{"compound": "Cd3S2Te", "space_group": "Cc, #9", "method": "MACE-MPA-0+D3(BJ) (machine-learned potential)", "E − E(Imm2 ordering) [meV/atom]": -0.538}